Relaxed structures from a DFT study of Mn on In's site at the P core of the perfect 60° dislocation in InP (F-43m)

They can include metastable forms and reference structures, such as a clean host or a free molecule. Learned potentials proposed many of the starting structures, and made any amorphous part.

The defect in the dipole's cell (In287MnP288, charge +2, net moment 4 μB), relaxed in r2SCAN:
576
Lattice="19.6787 -20.5315 -0.9592 23.5939 20.5315 0.4259 0 0 16.707" pbc="T T T"
P 25.752 -0.477 -0.322
In 19.069 -2.979 -0.059
P 16.724 -3.893 0.027
P 23.929 -3.852 -0.045
In 26.343 -2.994 -0.04
P 21.71 -7.261 0.127
In 24.118 -6.413 0.101
P 31.577 -3.566 0.101
P 21.535 -17.539 0.184
In 23.989 -16.673 0.163
P 24.143 -14.104 0.21
In 26.585 -13.27 0.217
In 19.349 -13.25 0.248
P 26.644 -10.681 0.195
In 21.78 -9.824 0.197
In 29.073 -9.795 0.232
P 29.089 -7.185 0.151
In 16.917 -6.445 0.195
In 31.518 -6.22 0.202
In 16.818 -16.695 0.251
P 16.957 -14.141 0.318
P 19.38 -10.69 0.25
P 14.58 -7.401 0.33
In 14.64 -9.929 0.354
In 12.136 -3.469 0.356
In 34.212 -2.893 0.405
P 11.585 -0.958 0.424
P 12.243 -10.733 0.515
In 9.8 -6.697 0.623
P 42.201 -0.473 0.551
In 37.493 0.429 0.599
P 7.387 -7.372 0.739
P 35.017 -0.418 0.68
P 9.792 -4.202 0.795
P 38.011 2.951 0.753
In 5.311 -2.94 0.872
In 33.45 4.048 0.929
In 35.857 7.279 0.873
In 1.396 0.454 1.045
P 33.44 6.554 0.988
P 5.952 -0.431 1.054
In 8.358 0.478 1.115
P 31.094 3.164 1.063
In 31.002 10.642 1.084
P 9.178 2.922 1.195
In 28.654 7.327 1.164
P 28.606 9.852 1.192
In 11.755 3.642 1.343
P 11.764 6.27 1.293
P 26.303 6.408 1.302
In 14.185 7.222 1.346
P 14.208 9.831 1.274
P 21.484 9.81 1.342
In 16.647 10.676 1.333
In 23.881 10.686 1.299
P 23.944 13.242 1.33
P 16.73 13.258 1.328
In 26.332 14.144 1.273
In 26.443 3.865 1.361
P 19.116 6.394 1.399
In 21.523 7.251 1.376
In 19.179 14.093 1.359
P 19.419 16.655 1.42
P 26.513 16.697 1.357
In 21.881 17.546 1.411
P 16.86 2.961 1.49
P 24.1 2.95 1.482
In 19.274 3.836 1.499
P 14.998 -0.539 1.688
P 29.316 -0.424 1.734
In 17.348 0.432 1.704
In 24.519 0.419 1.732
P 22.148 -0.468 1.755
In 22.665 -2.995 2.021
In 31.43 0.842 2.03
P 20.277 -3.855 2.057
P 27.676 -3.804 2.086
In 15.588 -3.033 2.122
In 30.121 -2.897 2.13
P 25.373 -7.249 2.202
In 20.493 -6.41 2.211
In 27.795 -6.38 2.223
P 17.952 -17.579 2.329
In 20.368 -16.668 2.28
P 20.529 -14.108 2.331
In 22.945 -13.24 2.3
P 22.993 -10.673 2.287
P 30.277 -10.709 2.337
In 18.193 -9.837 2.345
In 25.414 -9.824 2.276
P 18.11 -7.282 2.292
P 32.732 -7.155 2.314
In 15.815 -13.262 2.421
P 13.381 -4.183 2.388
P 15.815 -10.722 2.454
In 13.416 -6.696 2.466
In 35.208 -6.385 2.454
P 35.402 -3.808 2.499
In 11.041 -9.952 2.625
In 37.924 -2.993 2.552
In 41.058 0.421 2.643
P 11.017 -7.437 2.692
P 38.599 -0.49 2.676
In 6.254 -6.484 2.838
In 8.661 -3.21 2.845
P 11.462 -0.922 2.758
In 34.066 0.672 2.812
P 6.292 -3.943 2.945
In 36.957 3.907 2.857
P 37.018 6.435 2.947
P 34.563 3.155 2.996
P 9.342 -0.728 3.13
In 32.254 7.349 3.092
P 2.475 -0.432 3.167
In 4.926 0.483 3.195
P 5.481 3.005 3.235
In 29.915 4.029 3.163
P 29.864 6.538 3.24
P 32.21 9.864 3.159
In 7.972 3.831 3.276
P 8.1 6.402 3.293
In 27.435 10.703 3.293
In 13.006 10.757 3.345
P 27.457 13.242 3.349
In 10.558 7.213 3.36
In 25.112 7.269 3.395
P 17.863 9.815 3.428
P 25.059 9.817 3.381
In 20.285 10.667 3.432
P 20.364 13.231 3.447
In 22.78 14.109 3.428
P 13.121 2.911 3.483
P 27.641 3 3.456
P 15.452 6.387 3.452
P 22.732 6.39 3.468
In 17.882 7.244 3.479
P 23.014 16.666 3.501
In 25.43 17.587 3.471
In 13.633 0.41 3.612
P 20.515 2.965 3.606
In 15.581 3.815 3.551
In 22.898 3.838 3.559
P 18.556 -0.457 3.834
In 20.934 0.43 3.823
In 28.07 0.49 3.783
P 25.747 -0.476 3.859
P 23.926 -3.853 4.137
In 19.079 -2.978 4.139
In 26.34 -2.993 4.14
P 16.733 -3.882 4.247
P 21.709 -7.262 4.309
P 29.092 -7.183 4.33
In 24.118 -6.417 4.282
P 31.581 -3.564 4.279
In 12.042 -3.242 4.277
P 21.524 -17.535 4.37
In 16.823 -16.697 4.431
In 23.972 -16.649 4.368
P 24.14 -14.087 4.396
In 19.353 -13.251 4.429
In 26.578 -13.243 4.418
P 19.381 -10.69 4.433
P 26.643 -10.663 4.38
In 21.783 -9.826 4.378
In 29.077 -9.793 4.413
In 16.918 -6.434 4.383
In 31.521 -6.218 4.38
P 16.961 -14.141 4.501
In 14.639 -9.904 4.569
P 14.578 -7.374 4.587
In 34.218 -2.892 4.583
P 12.248 -10.732 4.695
P 42.162 -0.472 4.739
In 9.827 -6.593 4.779
In 37.507 0.427 4.778
P 7.418 -7.324 4.907
P 9.773 -4.065 4.904
P 35.029 -0.418 4.858
P 38.015 2.951 4.933
In 5.36 -2.93 5.071
In 33.45 4.051 5.106
In 35.859 7.281 5.052
P 6.14 -0.446 5.247
P 31.093 3.168 5.239
P 33.441 6.558 5.165
In 8.66 0.433 5.328
In 1.332 0.465 5.255
In 28.663 7.344 5.343
In 31.02 10.681 5.261
P 9.234 2.937 5.368
P 28.623 9.872 5.368
In 11.794 3.694 5.549
In 26.447 3.872 5.539
P 11.774 6.303 5.471
P 26.312 6.417 5.48
In 14.2 7.237 5.527
P 14.211 9.842 5.45
P 21.485 9.81 5.519
In 16.65 10.682 5.511
In 23.883 10.687 5.477
P 23.95 13.245 5.509
P 16.729 13.262 5.506
In 19.176 14.094 5.538
In 26.341 14.146 5.454
P 26.552 16.7 5.544
P 19.114 6.391 5.576
In 21.522 7.25 5.554
P 19.408 16.655 5.6
In 21.865 17.543 5.597
P 16.854 2.97 5.667
P 24.104 2.955 5.66
In 19.273 3.831 5.675
P 14.845 -0.522 5.762
In 17.237 0.425 5.843
P 22.152 -0.465 5.948
P 29.316 -0.423 5.91
In 24.522 0.425 5.918
In 22.665 -2.992 6.205
In 31.431 0.843 6.195
P 20.277 -3.85 6.252
P 27.676 -3.805 6.263
In 15.465 -3.017 6.277
In 30.121 -2.896 6.306
P 25.375 -7.251 6.384
In 20.49 -6.406 6.394
In 27.796 -6.381 6.402
P 17.954 -17.58 6.512
In 20.369 -16.669 6.472
P 20.533 -14.109 6.514
In 22.948 -13.241 6.494
P 22.996 -10.674 6.47
P 30.278 -10.709 6.518
In 18.194 -9.826 6.526
In 25.417 -9.827 6.469
P 18.106 -7.271 6.481
P 32.734 -7.155 6.493
P 13.143 -3.91 6.514
In 15.814 -13.258 6.602
P 15.819 -10.718 6.649
In 13.338 -6.455 6.625
In 35.209 -6.385 6.634
P 35.404 -3.808 6.68
In 37.926 -2.994 6.739
In 11.045 -9.914 6.785
P 11.004 -7.394 6.847
In 41.057 0.419 6.847
P 38.598 -0.49 6.864
In 6.28 -6.457 7.017
In 34.065 0.673 6.983
In 36.956 3.911 7.034
P 6.383 -3.916 7.13
In 8.768 -3.158 7.073
P 37.017 6.439 7.127
P 34.563 3.157 7.172
P 2.491 -0.436 7.322
In 4.954 0.461 7.331
In 29.918 4.035 7.34
In 32.259 7.364 7.266
P 32.218 9.88 7.332
P 9.56 -0.726 7.428
P 5.491 2.991 7.406
P 29.869 6.545 7.417
In 7.983 3.817 7.461
P 8.107 6.391 7.468
In 27.443 10.714 7.469
In 13.007 10.757 7.526
P 27.48 13.255 7.526
P 13.144 2.878 7.639
P 27.644 3.005 7.633
P 15.455 6.391 7.63
P 22.731 6.388 7.644
In 10.563 7.213 7.551
In 25.112 7.272 7.571
P 17.864 9.817 7.604
P 25.066 9.822 7.557
In 20.286 10.668 7.609
P 20.365 13.232 7.623
In 22.78 14.109 7.605
In 25.431 17.586 7.64
In 15.564 3.817 7.726
In 22.893 3.834 7.736
In 17.883 7.246 7.656
P 23.015 16.666 7.675
In 13.584 0.321 7.798
P 20.506 2.964 7.784
P 25.753 -0.474 8.038
P 18.478 -0.447 7.991
In 20.879 0.422 7.989
In 28.075 0.495 7.961
P 23.93 -3.849 8.316
In 19.016 -2.968 8.301
In 26.344 -2.991 8.317
P 16.656 -3.855 8.404
P 21.712 -7.258 8.485
P 29.091 -7.189 8.508
In 24.12 -6.411 8.459
P 31.578 -3.567 8.456
P 21.541 -17.542 8.551
In 16.818 -16.697 8.607
In 23.997 -16.683 8.561
P 24.15 -14.113 8.578
In 26.595 -13.286 8.616
In 19.351 -13.246 8.604
P 19.384 -10.687 8.607
P 26.65 -10.693 8.563
In 21.783 -9.821 8.554
In 29.076 -9.801 8.595
In 16.887 -6.407 8.557
In 31.519 -6.222 8.558
P 11.42 -0.653 8.615
P 16.962 -14.144 8.674
In 14.611 -9.836 8.72
P 14.522 -7.29 8.713
In 12.062 -3.104 8.706
In 34.211 -2.892 8.759
P 12.236 -10.704 8.864
P 42.207 -0.475 8.922
In 9.81 -6.642 8.961
P 35.016 -0.417 9.034
In 37.491 0.429 8.954
P 7.4 -7.348 9.088
P 9.812 -4.148 9.104
P 38.011 2.951 9.108
In 5.348 -2.953 9.236
In 35.858 7.304 9.224
In 33.453 4.059 9.281
P 33.443 6.567 9.339
P 6.035 -0.464 9.438
In 8.493 0.446 9.423
P 31.096 3.172 9.415
In 31.01 10.664 9.438
In 1.404 0.45 9.45
In 28.657 7.336 9.518
P 28.614 9.861 9.545
P 9.21 2.912 9.556
P 11.772 6.269 9.649
P 14.21 9.835 9.629
In 26.34 14.142 9.627
In 11.78 3.634 9.686
In 26.442 3.868 9.716
P 26.306 6.412 9.656
In 14.188 7.227 9.702
In 21.521 7.249 9.73
P 21.485 9.808 9.695
In 16.649 10.679 9.689
In 23.883 10.685 9.652
P 23.95 13.242 9.683
P 16.732 13.26 9.684
In 19.181 14.094 9.717
P 26.541 16.693 9.715
P 16.847 2.969 9.843
P 24.098 2.952 9.837
P 19.114 6.391 9.753
P 19.423 16.655 9.78
In 21.887 17.544 9.781
In 19.263 3.83 9.854
P 14.842 -0.505 10.024
P 22.129 -0.465 10.109
P 29.32 -0.421 10.086
In 17.227 0.423 10.062
In 24.505 0.42 10.086
P 20.257 -3.848 10.401
P 27.679 -3.804 10.439
In 22.648 -2.991 10.37
In 31.43 0.85 10.381
In 15.476 -2.984 10.497
In 30.123 -2.895 10.484
In 20.366 -16.666 10.639
P 22.997 -10.673 10.641
In 25.418 -9.825 10.635
P 18.097 -7.27 10.637
P 25.376 -7.25 10.556
In 20.481 -6.402 10.56
In 27.798 -6.381 10.578
P 17.952 -17.583 10.682
P 20.531 -14.108 10.684
In 22.946 -13.239 10.658
P 30.278 -10.727 10.695
In 18.188 -9.824 10.693
P 32.732 -7.16 10.67
In 15.809 -13.248 10.761
P 15.808 -10.705 10.782
In 13.337 -6.488 10.83
In 35.206 -6.388 10.809
P 13.186 -3.951 10.813
P 35.4 -3.81 10.854
In 37.921 -2.995 10.908
In 11.04 -9.917 10.975
P 10.994 -7.401 11.046
P 38.593 -0.491 11.032
In 41.05 0.419 11.003
In 6.26 -6.483 11.196
In 8.722 -3.268 11.217
In 34.065 0.676 11.163
In 36.956 3.915 11.206
P 6.329 -3.95 11.309
P 34.563 3.159 11.346
P 37.015 6.444 11.294
In 32.257 7.361 11.444
P 9.39 -0.792 11.531
P 2.552 -0.44 11.539
In 29.916 4.034 11.516
P 32.213 9.876 11.512
In 5.064 0.424 11.618
P 5.515 2.97 11.606
P 29.867 6.543 11.593
In 27.434 10.701 11.646
In 8.037 3.718 11.72
P 8.121 6.325 11.665
In 10.561 7.187 11.728
In 25.108 7.267 11.748
P 25.058 9.815 11.734
In 13.003 10.75 11.703
P 27.462 13.238 11.703
P 13.114 2.908 11.836
P 27.643 3.003 11.809
P 15.451 6.384 11.807
P 22.727 6.385 11.822
In 17.879 7.242 11.832
P 17.864 9.814 11.782
In 20.287 10.667 11.785
P 20.372 13.231 11.801
In 22.79 14.111 11.784
In 25.467 17.59 11.837
In 15.559 3.81 11.902
In 22.889 3.833 11.914
P 23.042 16.666 11.859
In 13.523 0.385 12.03
P 20.503 2.962 11.961
In 28.07 0.492 12.133
P 18.502 -0.457 12.178
P 25.748 -0.475 12.205
In 20.892 0.423 12.171
P 23.925 -3.851 12.479
In 19.048 -2.976 12.478
In 26.339 -2.992 12.488
In 24.116 -6.413 12.629
P 16.698 -3.875 12.577
P 31.58 -3.567 12.632
P 21.528 -17.539 12.719
In 23.981 -16.658 12.711
P 24.144 -14.094 12.745
P 26.647 -10.679 12.73
In 21.78 -9.823 12.724
P 21.708 -7.26 12.651
P 29.092 -7.189 12.683
In 16.904 -6.426 12.73
In 31.52 -6.222 12.734
P 11.199 -0.693 12.663
In 16.818 -16.696 12.776
P 16.958 -14.142 12.836
In 26.591 -13.266 12.762
In 19.349 -13.249 12.775
P 19.38 -10.689 12.773
In 29.077 -9.8 12.765
In 14.628 -9.893 12.886
P 14.558 -7.36 12.87
In 11.963 -3.17 12.918
In 34.214 -2.892 12.935
P 12.241 -10.727 13.04
P 42.171 -0.474 13.088
In 37.498 0.43 13.129
In 9.795 -6.644 13.158
P 35.022 -0.418 13.21
P 7.388 -7.355 13.273
P 9.714 -4.144 13.334
P 38.01 2.953 13.281
In 5.428 -2.883 13.433
In 35.857 7.285 13.4
In 33.45 4.051 13.457
P 33.44 6.558 13.515
P 6.417 -0.482 13.617
In 1.349 0.456 13.592
P 31.094 3.166 13.59
In 31.005 10.657 13.618
Mn 9.059 0.128 13.714
In 28.656 7.332 13.697
P 28.609 9.858 13.724
P 9.272 2.672 13.752
P 11.778 6.263 13.833
P 26.306 6.411 13.832
P 14.209 9.83 13.806
In 23.885 10.689 13.83
In 26.357 14.155 13.808
In 11.711 3.63 13.882
In 26.444 3.867 13.892
P 19.109 6.383 13.93
In 14.188 7.221 13.88
In 21.517 7.247 13.907
P 21.486 9.808 13.873
In 16.647 10.676 13.864
P 23.963 13.247 13.863
P 16.729 13.258 13.859
In 19.177 14.092 13.89
P 26.611 16.705 13.9
In 21.87 17.541 13.943
P 16.838 2.953 14.021
P 24.1 2.951 14.012
In 19.257 3.821 14.032
P 19.412 16.654 13.951
P 14.812 -0.539 14.199
In 17.215 0.404 14.222
P 22.152 -0.469 14.281
P 29.315 -0.424 14.26
In 24.521 0.421 14.262
In 22.667 -2.995 14.546
In 31.43 0.841 14.547
P 20.281 -3.855 14.578
P 27.675 -3.805 14.612
In 15.502 -3.017 14.649
P 25.372 -7.249 14.73
In 20.493 -6.41 14.736
In 30.119 -2.897 14.658
In 20.364 -16.666 14.811
In 22.943 -13.238 14.832
P 22.991 -10.671 14.816
In 25.413 -9.824 14.807
P 18.112 -7.284 14.811
P 32.732 -7.158 14.846
In 27.794 -6.381 14.751
P 17.948 -17.577 14.859
P 20.527 -14.106 14.86
In 15.815 -13.272 14.938
P 30.277 -10.717 14.87
In 18.195 -9.837 14.868
P 13.239 -4.062 14.901
P 15.822 -10.735 14.958
In 13.364 -6.593 14.97
In 35.207 -6.387 14.985
P 35.402 -3.809 15.031
In 11.041 -9.95 15.147
In 37.923 -2.994 15.086
P 11 -7.436 15.215
P 38.593 -0.489 15.212
In 41.05 0.422 15.186
In 34.063 0.672 15.337
In 6.279 -6.449 15.38
In 36.954 3.908 15.384
P 6.392 -3.909 15.512
In 8.78 -3.133 15.488
P 34.561 3.155 15.524
P 37.015 6.436 15.474
P 2.53 -0.44 15.646
In 5.022 0.448 15.567
In 32.255 7.347 15.621
P 5.506 2.984 15.74
In 8.023 3.759 15.729
In 29.917 4.025 15.693
P 32.211 9.86 15.687
P 8.113 6.353 15.806
P 29.864 6.534 15.77
In 27.441 10.715 15.824
In 10.556 7.201 15.888
In 25.111 7.272 15.924
P 25.064 9.822 15.912
In 13.004 10.752 15.877
P 27.48 13.256 15.886
P 9.686 -0.726 16.017
P 13.113 2.847 16.013
P 27.642 2.999 15.985
P 15.447 6.371 15.985
P 22.731 6.389 15.997
In 17.876 7.236 16.009
P 17.86 9.808 15.957
In 20.283 10.664 15.961
P 20.366 13.228 15.975
In 22.782 14.108 15.954
P 23.022 16.665 16.02
In 25.44 17.59 15.966
P 20.51 2.962 16.135
In 15.551 3.795 16.083
In 22.894 3.836 16.089
P 18.529 -0.461 16.33
In 13.697 0.352 16.311
In 20.914 0.423 16.334
In 28.074 0.49 16.312
